Relaxed structures from a DFT study of Mn substituting for Co at the Σ5 (310)[001] symmetric tilt grain boundary in fluorite CoSi2

They can include metastable forms and reference structures, such as a clean host or a free molecule. Learned potentials proposed many of the starting structures, and made any amorphous part.

A periodic cell (Co57MnSi116, net moment 3.2 μB), relaxed in r2SCAN with the first 30 atoms held:
174
Lattice="10.6311 0 0 0 8.4046 0 0 0 24.8159" pbc="T T T"
Co 2.725 0.786 0.029
Si 3.656 7.072 0.006
Co 8.019 0.847 0.064
Si 0.061 6.964 0.959
Si 1.296 2.67 1.147
Si 9.299 2.707 1.142
Si 6.72 2.503 1.173
Si 3.938 2.69 1.153
Co 5.468 6.508 1.215
Co 7.831 4.404 1.833
Si 4.041 0.046 1.969
Si 6.635 0.032 1.978
Si 9.235 0.237 1.963
Si 1.421 0.259 1.953
Co 2.629 4.325 1.968
Co 8.079 4.057 22.852
Si 1.355 8.123 22.975
Si 9.35 8.109 22.986
Si 1.401 2.174 23.518
Si 9.254 2.189 23.509
Co 5.449 6.568 23.541
Si 6.733 2.352 23.583
Si 3.936 2.537 23.591
Co 0.077 6.292 23.7
Co 10.608 3.738 24.37
Si 6.377 4.64 24.621
Co 4.04 4.792 24.641
Si 8.87 5.306 24.746
Si 1.798 5.151 24.792
Si 7.248 7.15 24.793
Co 5.314 1.775 2.718
Co 10.605 1.853 2.802
Si 1.354 5.992 2.813
Si 9.258 5.999 2.774
Si 3.973 5.969 2.87
Si 6.679 6.006 3.001
Si 6.611 3.481 3.65
Si 9.233 3.53 3.611
Co 2.653 7.715 3.629
Si 1.337 3.509 3.657
Si 3.982 3.47 3.664
Co 8 7.724 3.668
Co 10.595 5.191 4.438
Si 1.311 0.984 4.488
Si 3.995 0.98 4.487
Si 6.622 0.974 4.498
Si 9.306 1.002 4.505
Co 5.301 5.147 4.551
Co 2.658 2.644 5.335
Co 7.945 2.663 5.315
Si 1.317 6.861 5.316
Si 3.975 6.86 5.335
Si 9.297 6.868 5.346
Si 6.635 6.87 5.364
Si 1.319 4.355 6.131
Si 9.279 4.351 6.142
Co 5.304 0.144 6.191
Co 10.621 0.138 6.168
Si 3.965 4.32 6.2
Si 6.64 4.333 6.211
Si 1.317 1.818 7.008
Si 3.969 1.814 7.049
Si 6.638 1.823 7.048
Si 9.276 1.822 7.015
Co 2.645 6.022 7.016
Co 7.966 6.031 7.026
Co 10.624 3.524 7.806
Si 1.316 7.705 7.825
Si 9.277 7.729 7.844
Co 5.308 3.516 7.9
Si 3.988 7.681 7.86
Si 6.617 7.689 7.881
Co 2.612 0.935 8.732
Si 1.289 5.22 8.664
Si 3.924 5.155 8.705
Si 6.691 5.155 8.709
Si 9.327 5.227 8.668
Co 7.958 0.961 8.757
Si 1.295 2.665 9.479
Si 3.911 2.689 9.485
Si 9.3 2.669 9.463
Si 6.657 2.72 9.601
Co 5.303 6.784 9.622
Co 10.621 7 9.552
Si 3.968 0.088 10.33
Si 6.591 0.103 10.35
Co 2.523 4.33 10.432
Co 8.124 4.358 10.41
Si 1.288 0.266 10.529
Si 9.291 0.275 10.55
Co 5.192 1.846 11.144
Si 1.387 6.202 11.098
Si 9.226 6.226 11.115
Si 3.909 6.013 11.169
Si 6.718 5.981 11.191
Co 10.597 2.084 11.278
Co 0.016 4.66 11.937
Si 4.045 3.672 12.183
Mn 6.558 3.612 12.303
Si 3.401 1.187 12.391
Si 7.006 1.269 12.409
Si 1.711 3.094 12.396
Si 8.894 3.187 12.412
Co 2.628 7.503 12.484
Co 7.951 7.62 12.453
Si 10.582 1.402 13.36
Si 1.324 5.69 13.549
Si 9.357 5.742 13.548
Co 5.182 1.82 13.634
Si 3.937 5.862 13.59
Si 6.748 5.851 13.592
Co 2.772 4.012 14.266
Co 7.998 4.123 14.365
Si 9.212 8.15 14.382
Si 1.408 8.154 14.376
Si 3.989 8.346 14.406
Si 6.586 8.368 14.401
Co 5.319 6.631 15.15
Si 1.369 2.399 15.187
Si 9.268 2.425 15.208
Co 0.028 6.556 15.218
Si 6.652 2.462 15.264
Si 3.961 2.396 15.403
Co 7.977 0.706 16.043
Si 1.393 4.878 16.032
Co 2.625 0.679 16.081
Si 4.016 4.92 16.064
Si 6.649 4.935 16.084
Si 9.291 4.91 16.077
Co 0.025 3.215 16.841
Si 1.326 7.399 16.921
Si 4.007 7.43 16.923
Si 6.636 7.439 16.914
Si 9.313 7.425 16.905
Co 5.328 3.259 16.97
Si 6.651 1.549 17.749
Si 9.31 1.547 17.731
Co 2.686 5.739 17.734
Si 1.327 1.538 17.754
Si 3.993 1.536 17.774
Co 7.967 5.767 17.756
Si 9.302 4.047 18.538
Si 1.342 4.051 18.553
Si 3.989 4.072 18.632
Si 6.656 4.092 18.621
Co 0.008 8.265 18.581
Co 5.325 8.267 18.612
Co 2.657 2.369 19.433
Co 7.979 2.386 19.43
Si 1.351 6.578 19.428
Si 9.307 6.588 19.427
Si 3.991 6.585 19.469
Si 6.661 6.596 19.473
Si 9.304 0.701 20.227
Co 10.619 4.874 20.215
Si 1.357 0.669 20.252
Si 4.009 0.717 20.305
Si 6.642 0.721 20.285
Co 5.315 4.897 20.336
Si 1.279 3.16 21.067
Si 3.925 3.246 21.112
Si 6.696 3.246 21.118
Si 9.332 3.176 21.087
Co 2.674 7.441 21.177
Co 8.029 7.47 21.163
Si 1.32 5.745 21.849
Si 6.735 5.712 21.901
Si 9.334 5.725 21.914
Co -0.001 1.367 21.961
Co 5.316 1.628 22.037
Si 3.959 5.661 22.059
Co 2.455 4.041 22.778
Si 4.029 8.318 22.785
Si 6.658 8.321 22.755

A periodic cell (Co57MnSi116, net moment 1.4 μB), relaxed in r2SCAN with the first 30 atoms held:
174
Lattice="10.6311 0 0 0 8.4046 0 0 0 24.8159" pbc="T T T"
Co 2.725 0.786 0.029
Si 3.656 7.072 0.006
Co 8.019 0.847 0.064
Si 0.061 6.964 0.959
Si 1.296 2.67 1.147
Si 9.299 2.707 1.142
Si 6.72 2.503 1.173
Si 3.938 2.69 1.153
Co 5.468 6.508 1.215
Co 7.831 4.404 1.833
Si 4.041 0.046 1.969
Si 6.635 0.032 1.978
Si 9.235 0.237 1.963
Si 1.421 0.259 1.953
Co 2.629 4.325 1.968
Co 8.079 4.057 22.852
Si 1.355 8.123 22.975
Si 9.35 8.109 22.986
Si 1.401 2.174 23.518
Si 9.254 2.189 23.509
Co 5.449 6.568 23.541
Si 6.733 2.352 23.583
Si 3.936 2.537 23.591
Co 0.077 6.292 23.7
Co 10.608 3.738 24.37
Si 6.377 4.64 24.621
Co 4.04 4.792 24.641
Si 8.87 5.306 24.746
Si 1.798 5.151 24.792
Si 7.248 7.15 24.793
Co 5.315 1.775 2.717
Co 10.606 1.854 2.802
Si 1.358 5.994 2.812
Si 9.258 6.001 2.773
Si 3.974 5.969 2.871
Si 6.68 6.008 3.001
Si 6.612 3.484 3.647
Si 9.235 3.533 3.609
Co 2.656 7.717 3.629
Si 1.34 3.509 3.658
Si 3.984 3.472 3.664
Co 8.002 7.726 3.668
Co 10.597 5.193 4.435
Si 1.315 0.987 4.487
Si 3.998 0.982 4.487
Si 6.621 0.976 4.5
Si 9.305 1.006 4.502
Co 5.305 5.148 4.553
Co 2.664 2.646 5.334
Co 7.944 2.669 5.309
Si 1.322 6.861 5.314
Si 3.98 6.862 5.333
Si 9.3 6.871 5.344
Si 6.637 6.873 5.367
Si 1.328 4.36 6.125
Si 9.285 4.354 6.142
Co 5.302 0.145 6.193
Co 10.624 0.141 6.163
Si 3.975 4.315 6.203
Si 6.642 4.337 6.216
Si 1.326 1.82 7.005
Si 6.63 1.832 7.038
Si 9.281 1.829 7
Co 2.658 6.019 7.012
Co 7.971 6.036 7.024
Si 3.964 1.813 7.053
Co 0.013 3.526 7.801
Si 1.333 7.703 7.798
Si 9.273 7.74 7.842
Co 5.311 3.516 7.917
Si 3.988 7.689 7.87
Si 6.613 7.689 7.892
Co 2.594 0.934 8.746
Co 7.942 0.978 8.732
Si 1.308 5.218 8.67
Si 3.933 5.164 8.709
Si 6.704 5.16 8.704
Si 9.354 5.241 8.652
Si 9.31 2.65 9.422
Si 1.291 2.675 9.504
Si 3.89 2.694 9.476
Co 0.023 7.021 9.524
Si 6.656 2.736 9.643
Co 5.31 6.786 9.631
Si 3.965 0.094 10.342
Si 6.596 0.13 10.364
Co 2.554 4.335 10.447
Co 8.181 4.34 10.365
Si 9.28 0.258 10.493
Si 1.276 0.285 10.571
Co 5.152 1.86 11.133
Si 1.373 6.202 11.096
Si 9.256 6.202 11.09
Si 6.703 5.856 11.172
Si 3.89 6.057 11.174
Co 10.534 2.099 11.283
Co 0.04 4.639 11.965
Co 6.569 3.638 12.224
Si 4.241 3.79 12.224
Si 1.751 3.076 12.336
Si 3.364 1.253 12.386
Si 6.95 1.391 12.429
Si 8.824 3.262 12.392
Mn 7.924 7.666 12.429
Co 2.6 7.552 12.474
Si 10.524 1.402 13.355
Si 9.333 5.734 13.549
Co 5.127 1.935 13.628
Si 1.321 5.695 13.556
Si 6.685 5.71 13.556
Si 3.896 5.906 13.587
Co 2.786 3.997 14.245
Co 7.987 4.065 14.376
Si 9.202 8.133 14.436
Si 1.382 8.165 14.375
Si 3.983 8.382 14.389
Si 6.575 8.39 14.397
Co 5.303 6.636 15.129
Si 1.36 2.398 15.183
Si 9.265 2.4 15.223
Co 0.022 6.54 15.231
Si 6.638 2.437 15.296
Si 3.934 2.403 15.426
Si 1.396 4.867 16.029
Co 2.615 0.677 16.081
Co 7.959 0.696 16.073
Si 4.008 4.925 16.062
Si 6.636 4.935 16.074
Si 9.274 4.89 16.067
Co 0.025 3.208 16.842
Si 1.322 7.396 16.924
Si 3.999 7.431 16.918
Si 6.619 7.423 16.906
Si 9.305 7.412 16.919
Co 5.313 3.262 16.974
Si 9.307 1.544 17.741
Co 2.683 5.738 17.734
Si 1.324 1.534 17.76
Si 3.983 1.53 17.782
Si 6.636 1.55 17.765
Co 7.956 5.754 17.752
Si 9.299 4.044 18.538
Si 1.339 4.048 18.552
Si 3.983 4.072 18.64
Si 6.649 4.087 18.625
Co 0.003 8.261 18.584
Co 5.317 8.26 18.612
Co 2.653 2.367 19.438
Co 7.974 2.385 19.435
Si 1.347 6.575 19.429
Si 9.301 6.58 19.425
Si 3.985 6.581 19.47
Si 6.657 6.592 19.471
Si 9.301 0.7 20.23
Co 10.616 4.871 20.215
Si 1.353 0.666 20.255
Si 4.006 0.714 20.308
Si 6.638 0.716 20.286
Co 5.312 4.896 20.34
Si 1.276 3.159 21.07
Si 3.922 3.245 21.115
Si 6.693 3.245 21.121
Si 9.33 3.174 21.089
Co 2.671 7.438 21.178
Co 8.027 7.467 21.162
Si 1.318 5.743 21.849
Si 6.735 5.71 21.902
Si 9.332 5.725 21.916
Co 10.629 1.367 21.963
Co 5.315 1.627 22.037
Si 3.956 5.66 22.062
Co 2.453 4.04 22.78
Si 4.028 8.318 22.786
Si 6.658 8.32 22.755

A periodic cell (Co57MnSi116, net moment 3.1 μB), relaxed in r2SCAN with the first 30 atoms held:
174
Lattice="10.6311 0 0 0 8.4046 0 0 0 24.8159" pbc="T T T"
Co 2.725 0.786 0.029
Si 3.656 7.072 0.006
Co 8.019 0.847 0.064
Si 0.061 6.964 0.959
Si 1.296 2.67 1.147
Si 9.299 2.707 1.142
Si 6.72 2.503 1.173
Si 3.938 2.69 1.153
Co 5.468 6.508 1.215
Co 7.831 4.404 1.833
Si 4.041 0.046 1.969
Si 6.635 0.032 1.978
Si 9.235 0.237 1.963
Si 1.421 0.259 1.953
Co 2.629 4.325 1.968
Co 8.079 4.057 22.852
Si 1.355 8.123 22.975
Si 9.35 8.109 22.986
Si 1.401 2.174 23.518
Si 9.254 2.189 23.509
Co 5.449 6.568 23.541
Si 6.733 2.352 23.583
Si 3.936 2.537 23.591
Co 0.077 6.292 23.7
Co 10.608 3.738 24.37
Si 6.377 4.64 24.621
Co 4.04 4.792 24.641
Si 8.87 5.306 24.746
Si 1.798 5.151 24.792
Si 7.248 7.15 24.793
Co 5.315 1.776 2.721
Co 10.606 1.851 2.803
Si 1.356 5.994 2.818
Si 9.259 6 2.777
Si 3.973 5.971 2.871
Si 6.681 6.009 3.001
Si 9.241 3.533 3.611
Co 2.651 7.718 3.632
Si 1.333 3.512 3.656
Si 3.981 3.473 3.665
Si 6.617 3.483 3.654
Co 8.006 7.726 3.669
Co 10.597 5.192 4.443
Si 1.307 0.983 4.497
Si 3.99 0.986 4.488
Si 6.631 0.981 4.5
Si 9.316 1 4.514
Co 5.302 5.153 4.551
Co 2.645 2.65 5.334
Co 7.967 2.666 5.316
Si 1.312 6.867 5.326
Si 3.973 6.865 5.337
Si 9.311 6.877 5.348
Si 6.639 6.878 5.362
Si 1.312 4.359 6.148
Co 5.306 0.149 6.181
Co 10.626 0.14 6.19
Si 3.947 4.334 6.185
Si 6.667 4.349 6.192
Si 9.297 4.355 6.166
Si 1.313 1.826 7.026
Si 3.957 1.807 7.036
Si 6.656 1.819 7.042
Si 9.292 1.833 7.039
Co 2.631 6.038 7.022
Co 7.984 6.057 7.02
Co 5.315 3.51 7.834
Co 0.011 3.531 7.853
Si 1.29 7.698 7.887
Si 3.975 7.707 7.853
Si 6.629 7.713 7.876
Si 9.311 7.725 7.901
Si 6.636 5.195 8.644
Co 2.595 0.952 8.738
Si 1.331 5.193 8.708
Si 3.974 5.178 8.661
Si 9.32 5.216 8.676
Co 7.974 0.974 8.765
Si 3.956 2.671 9.432
Si 9.3 2.692 9.52
Si 1.309 2.69 9.556
Si 6.623 2.711 9.575
Co 5.298 6.843 9.594
Co -0.001 6.915 9.641
Si 3.949 0.115 10.339
Co 7.998 4.394 10.297
Si 6.608 0.114 10.365
Co 2.711 4.335 10.4
Si 1.294 0.221 10.54
Si 9.273 0.228 10.546
Co 5.189 1.84 11.135
Si 1.378 6.045 11.145
Si 9.2 6.111 11.142
Si 6.64 5.93 11.172
Si 3.925 6.077 11.155
Co 10.568 2.031 11.316
Si 1.796 3.153 12.149
Si 8.858 3.41 12.149
Si 4.273 3.775 12.21
Co 6.588 3.614 12.267
Si 3.365 1.277 12.39
Si 6.999 1.362 12.408
Co 2.636 7.552 12.447
Co 7.865 7.651 12.429
Si 10.596 1.297 13.345
Si 1.393 5.803 13.517
Si 9.221 5.868 13.503
Co 5.177 1.845 13.61
Si 6.662 5.703 13.556
Si 3.925 5.883 13.578
Mn 0.032 3.662 13.885
Co 2.714 4.021 14.23
Co 8.064 4.098 14.335
Si 1.451 8.181 14.396
Si 9.138 8.185 14.395
Si 4.009 8.359 14.382
Si 6.56 8.356 14.374
Co 0.007 6.529 15.149
Co 5.312 6.606 15.135
Si 6.634 2.466 15.246
Si 1.482 2.332 15.266
Si 9.156 2.349 15.279
Si 3.974 2.414 15.383
Si 4 4.915 16.05
Co 2.672 0.65 16.101
Co 7.924 0.675 16.067
Si 1.405 4.911 16.052
Si 6.657 4.927 16.06
Si 9.256 4.934 16.095
Co 0.02 3.222 16.753
Si 1.315 7.395 16.902
Si 4.027 7.409 16.933
Si 6.604 7.414 16.918
Si 9.305 7.417 16.893
Co 5.326 3.271 16.954
Si 1.326 1.534 17.744
Si 9.3 1.543 17.727
Co 2.677 5.742 17.735
Si 4.006 1.537 17.779
Si 6.63 1.55 17.76
Co 7.955 5.764 17.755
Si 1.326 4.044 18.532
Si 9.307 4.043 18.52
Si 3.988 4.073 18.628
Si 6.649 4.088 18.621
Co 0.001 8.264 18.554
Co 5.321 8.261 18.629
Co 2.643 2.373 19.419
Co 7.987 2.388 19.422
Si 1.344 6.581 19.425
Si 9.302 6.589 19.423
Si 3.985 6.578 19.473
Si 6.658 6.59 19.479
Si 1.346 0.664 20.244
Si 9.309 0.694 20.226
Co 10.615 4.868 20.197
Si 3.999 0.721 20.305
Si 6.647 0.723 20.287
Co 5.312 4.891 20.34
Si 1.276 3.16 21.067
Si 3.918 3.242 21.107
Si 6.697 3.243 21.116
Si 9.332 3.175 21.088
Co 2.666 7.44 21.176
Co 8.032 7.468 21.165
Si 1.311 5.739 21.843
Si 6.736 5.71 21.901
Si 9.338 5.721 21.91
Co -0.001 1.369 21.959
Co 5.315 1.628 22.035
Si 3.954 5.662 22.061
Co 2.454 4.04 22.777
Si 4.028 8.316 22.783
Si 6.657 8.32 22.754

A periodic cell (Co57MnSi116, net moment 1.4 μB), relaxed in r2SCAN with the first 30 atoms held:
174
Lattice="10.6311 0 0 0 8.4046 0 0 0 24.8159" pbc="T T T"
Co 2.725 0.786 0.029
Si 3.656 7.072 0.006
Co 8.019 0.847 0.064
Si 0.061 6.964 0.959
Si 1.296 2.67 1.147
Si 9.299 2.707 1.142
Si 6.72 2.503 1.173
Si 3.938 2.69 1.153
Co 5.468 6.508 1.215
Co 7.831 4.404 1.833
Si 4.041 0.046 1.969
Si 6.635 0.032 1.978
Si 9.235 0.237 1.963
Si 1.421 0.259 1.953
Co 2.629 4.325 1.968
Co 8.079 4.057 22.852
Si 1.355 8.123 22.975
Si 9.35 8.109 22.986
Si 1.401 2.174 23.518
Si 9.254 2.189 23.509
Co 5.449 6.568 23.541
Si 6.733 2.352 23.583
Si 3.936 2.537 23.591
Co 0.077 6.292 23.7
Co 10.608 3.738 24.37
Si 6.377 4.64 24.621
Co 4.04 4.792 24.641
Si 8.87 5.306 24.746
Si 1.798 5.151 24.792
Si 7.248 7.15 24.793
Co 5.314 1.776 2.718
Co 10.605 1.854 2.803
Si 1.357 5.994 2.813
Si 9.256 6.001 2.773
Si 3.973 5.97 2.872
Si 6.677 6.007 3.002
Si 6.611 3.484 3.649
Si 9.232 3.532 3.612
Co 2.653 7.718 3.631
Si 1.338 3.51 3.657
Si 3.983 3.473 3.663
Co 7.999 7.728 3.667
Co 10.596 5.194 4.435
Si 1.313 0.988 4.49
Si 3.995 0.982 4.488
Si 6.62 0.978 4.501
Si 9.303 1.007 4.503
Co 5.3 5.149 4.554
Co 2.662 2.649 5.334
Co 7.942 2.667 5.315
Si 1.316 6.865 5.318
Si 3.975 6.863 5.339
Si 9.298 6.873 5.339
Si 6.629 6.877 5.36
Si 1.322 4.36 6.126
Si 9.28 4.357 6.141
Co 5.3 0.147 6.194
Co 10.618 0.145 6.167
Si 3.969 4.321 6.206
Si 6.637 4.335 6.214
Si 1.317 1.824 7.003
Si 3.97 1.82 7.05
Si 9.274 1.833 7.013
Co 2.645 6.024 7.017
Co 7.961 6.041 7.012
Si 6.636 1.827 7.052
Co 0.003 3.53 7.804
Si 1.321 7.711 7.82
Si 9.258 7.743 7.828
Co 5.313 3.516 7.919
Si 3.984 7.692 7.876
Si 6.615 7.699 7.89
Si 9.336 5.244 8.645
Co 2.604 0.947 8.728
Si 1.286 5.234 8.668
Si 3.93 5.166 8.701
Si 6.698 5.169 8.698
Co 7.952 0.974 8.764
Si 9.305 2.67 9.449
Si 1.293 2.672 9.495
Si 3.891 2.693 9.483
Co 10.6 7.027 9.529
Si 6.674 2.758 9.639
Co 5.307 6.788 9.618
Si 3.955 0.107 10.363
Si 6.586 0.103 10.374
Co 2.539 4.343 10.429
Co 8.162 4.381 10.361
Si 1.268 0.289 10.527
Si 9.27 0.288 10.562
Co 5.191 1.872 11.127
Si 1.355 6.214 11.081
Si 9.198 6.252 11.105
Si 6.681 5.884 11.178
Si 3.874 6.062 11.152
Co 10.561 2.111 11.29
Co 10.615 4.679 11.937
Co 6.593 3.642 12.228
Si 4.254 3.775 12.204
Si 3.424 1.322 12.411
Si 6.975 1.355 12.414
Si 1.711 3.173 12.351
Si 8.83 3.252 12.365
Co 7.892 7.639 12.438
Mn 2.594 7.622 12.456
Si 10.595 1.416 13.36
Si 1.318 5.694 13.54
Co 5.189 1.94 13.64
Si 6.69 5.718 13.561
Si 9.325 5.738 13.552
Si 3.889 5.911 13.594
Co 2.807 3.975 14.238
Co 8.001 4.074 14.371
Si 9.207 8.148 14.366
Si 1.395 8.166 14.436
Si 4.003 8.39 14.4
Si 6.589 8.366 14.376
Co 5.321 6.625 15.134
Si 1.371 2.393 15.192
Si 9.269 2.402 15.22
Co 0.013 6.54 15.222
Si 6.667 2.438 15.305
Si 3.959 2.393 15.427
Co 7.976 0.682 16.047
Si 1.397 4.867 16.017
Co 2.638 0.684 16.108
Si 4.019 4.919 16.062
Si 6.648 4.931 16.077
Si 9.281 4.888 16.071
Co 0.03 3.206 16.842
Si 1.324 7.393 16.924
Si 4.013 7.424 16.916
Si 6.633 7.422 16.907
Si 9.311 7.413 16.907
Co 5.33 3.259 16.978
Si 9.309 1.538 17.733
Co 2.684 5.733 17.726
Si 1.325 1.534 17.766
Si 4.003 1.535 17.793
Si 6.653 1.539 17.755
Co 7.965 5.754 17.754
Si 9.305 4.04 18.538
Si 1.344 4.047 18.553
Si 3.988 4.071 18.636
Si 6.656 4.087 18.629
Co 0.006 8.258 18.582
Co 5.327 8.256 18.612
Co 2.658 2.367 19.439
Co 7.979 2.382 19.432
Si 1.351 6.572 19.427
Si 9.306 6.581 19.426
Si 3.989 6.579 19.465
Si 6.664 6.589 19.473
Si 9.305 0.698 20.228
Co 10.62 4.87 20.215
Si 1.356 0.665 20.255
Si 4.012 0.712 20.307
Si 6.643 0.716 20.287
Co 5.314 4.896 20.339
Si 1.278 3.158 21.07
Si 3.926 3.244 21.116
Si 6.696 3.243 21.119
Si 9.332 3.173 21.088
Co 2.674 7.437 21.175
Co 8.031 7.466 21.164
Si 1.32 5.743 21.85
Si 6.736 5.71 21.902
Si 9.335 5.724 21.915
Co -0.001 1.366 21.962
Co 5.317 1.626 22.037
Si 3.958 5.659 22.062
Co 2.455 4.04 22.779
Si 4.029 8.317 22.785
Si 6.659 8.319 22.755

A periodic cell (Co57MnSi116, net moment 3.8 μB), relaxed in r2SCAN with the first 30 atoms held:
174
Lattice="10.6311 0 0 0 8.4046 0 0 0 24.8159" pbc="T T T"
Co 2.725 0.786 0.029
Si 3.656 7.072 0.006
Co 8.019 0.847 0.064
Si 0.061 6.964 0.959
Si 1.296 2.67 1.147
Si 9.299 2.707 1.142
Si 6.72 2.503 1.173
Si 3.938 2.69 1.153
Co 5.468 6.508 1.215
Co 7.831 4.404 1.833
Si 4.041 0.046 1.969
Si 6.635 0.032 1.978
Si 9.235 0.237 1.963
Si 1.421 0.259 1.953
Co 2.629 4.325 1.968
Co 8.079 4.057 22.852
Si 1.355 8.123 22.975
Si 9.35 8.109 22.986
Si 1.401 2.174 23.518
Si 9.254 2.189 23.509
Co 5.449 6.568 23.541
Si 6.733 2.352 23.583
Si 3.936 2.537 23.591
Co 0.077 6.292 23.7
Co 10.608 3.738 24.37
Si 6.377 4.64 24.621
Co 4.04 4.792 24.641
Si 8.87 5.306 24.746
Si 1.798 5.151 24.792
Si 7.248 7.15 24.793
Co 5.314 1.782 2.719
Co 10.605 1.86 2.804
Si 1.363 6.006 2.813
Si 9.252 6.012 2.774
Si 3.97 5.982 2.874
Si 6.682 6.02 3.003
Si 9.24 3.547 3.614
Co 2.652 7.737 3.632
Si 1.33 3.526 3.658
Si 3.987 3.49 3.665
Si 6.606 3.5 3.651
Co 8.001 7.743 3.669
Co 10.597 5.221 4.436
Si 1.311 1.009 4.5
Si 3.987 1.009 4.489
Si 6.63 1.004 4.501
Si 9.302 1.028 4.516
Co 5.301 5.174 4.559
Co 2.658 2.679 5.34
Co 7.944 2.699 5.322
Si 1.306 6.905 5.319
Si 3.982 6.901 5.338
Si 9.309 6.911 5.346
Si 6.625 6.912 5.363
Si 1.327 4.4 6.129
Si 9.273 4.399 6.139
Co 5.303 0.193 6.189
Co 10.618 0.179 6.196
Si 3.955 4.367 6.206
Si 6.648 4.379 6.218
Si 1.313 1.868 7.017
Si 9.279 1.877 7.029
Co 2.636 6.087 7.01
Co 7.97 6.103 7.016
Si 3.968 1.864 7.061
Si 6.635 1.875 7.063
Co 0.002 3.583 7.803
Co 5.304 3.573 7.912
Si 1.307 7.765 7.87
Si 3.97 7.763 7.867
Si 6.626 7.771 7.898
Si 9.28 7.792 7.888
Si 9.343 5.301 8.635
Si 3.941 5.244 8.681
Si 6.671 5.243 8.675
Si 1.288 5.289 8.655
Co 2.595 1.017 8.758
Co 7.962 1.043 8.784
Si 9.315 2.743 9.48
Si 1.299 2.755 9.506
Si 3.889 2.767 9.49
Si 6.679 2.826 9.634
Co 5.294 6.891 9.597
Co 10.616 7.027 9.629
Co 8.143 4.478 10.328
Si 3.942 0.185 10.372
Si 6.619 0.19 10.423
Co 2.545 4.461 10.406
Si 1.3 0.38 10.576
Si 9.259 0.381 10.587
Co 5.198 1.906 11.131
Si 6.646 5.981 11.132
Si 1.47 6.366 11.124
Si 9.092 6.382 11.119
Si 3.925 6.142 11.155
Co 10.597 2.167 11.317
Co 10.591 4.864 11.764
Si 4.112 3.734 12.035
Co 6.562 3.725 12.187
Si 1.604 3.389 12.298
Si 8.852 3.353 12.267
Co 7.833 7.714 12.445
Co 2.683 7.683 12.513
Si 3.883 1.196 12.662
Si 6.712 1.414 12.651
Si 10.602 1.46 13.375
Si 1.297 5.691 13.518
Si 9.352 5.683 13.538
Si 6.798 5.804 13.49
Si 3.869 5.893 13.52
Co 2.772 3.95 14.175
Mn 5.338 3.985 14.299
Co 7.958 4.025 14.335
Si 9.245 8.143 14.35
Si 1.367 8.166 14.385
Si 6.697 8.221 14.434
Si 3.934 8.186 14.505
Co 5.325 6.536 15.134
Si 3.896 2.226 15.232
Si 6.775 2.246 15.23
Si 1.367 2.363 15.215
Si 9.29 2.371 15.239
Co 0.017 6.508 15.187
Si 1.362 4.831 16.025
Co 2.636 0.617 16.11
Co 8.011 0.608 16.096
Si 9.305 4.84 16.061
Si 3.933 4.885 16.106
Si 6.725 4.908 16.135
Co 5.323 3.149 16.771
Co 0.032 3.164 16.867
Si 1.312 7.348 16.927
Si 9.345 7.349 16.924
Si 6.644 7.364 16.947
Si 4.009 7.36 16.969
Co 2.67 5.68 17.742
Si 1.333 1.486 17.77
Si 3.996 1.5 17.77
Si 6.659 1.499 17.764
Si 9.325 1.495 17.758
Co 7.985 5.697 17.772
Si 1.334 4.007 18.579
Si 4.017 3.991 18.571
Si 6.627 4.003 18.566
Si 9.32 4.001 18.561
Co 0.016 8.215 18.598
Co 5.328 8.226 18.609
Co 2.674 2.336 19.43
Co 7.973 2.352 19.43
Si 1.357 6.54 19.442
Si 9.307 6.552 19.445
Si 3.987 6.542 19.474
Si 6.67 6.554 19.473
Si 9.306 0.667 20.238
Co 10.623 4.848 20.237
Si 1.361 0.643 20.26
Si 4.018 0.686 20.305
Si 6.639 0.69 20.291
Co 5.318 4.84 20.279
Si 1.291 3.134 21.067
Si 3.925 3.224 21.108
Si 6.702 3.222 21.117
Si 9.329 3.154 21.089
Co 2.682 7.42 21.179
Co 8.017 7.446 21.169
Si 1.324 5.737 21.862
Si 6.706 5.683 21.887
Si 9.331 5.717 21.921
Co 0.001 1.36 21.962
Co 5.317 1.617 22.038
Si 3.986 5.641 22.039
Co 2.465 4.035 22.775
Si 4.03 8.309 22.787
Si 6.658 8.315 22.759
